With DFT (PBEsol), we obtain for YRh2GaSi in P4/nmm a lattice parameter a of 4.054 Å, a c lattice constant of 10.13 Å, a ρ_calc of 7.832 g/cc and an average nearest-neighbor distance of 2.524 Å.